First-principles data

r2SCAN+SOC run on V4AlSn (P4/mmm) finished: MCA constant = -0.21 MJ/m³, magnetic anisotropy energy (MAE) = -0.030 meV per magnetic atom
r2SCAN+SOC run on monoclinic Fe2Sc2Ge2C (C2/m) finished: MCA constant = 0.46 MJ/m³, magnetic anisotropy energy (MAE) = 0.15 meV per magnetic atom